the Ta-decorated Σ3(112)/[11̄0] STGB in fcc-Ir (substituting for Ir, 5.52 solute atoms per nm²) was studied in r²SCAN (remark: the solute's site lies off the boundary plane), where its shortest Ta–Ir interatomic distance equals 2.70 Å, its minimum Ta-Ta internuclear distance equals 2.72 Å, its Bader charge of the Ta solute equals 1.52 e and its change in grain boundary normal expansion with respect to the clean boundary equals 0.08 Å.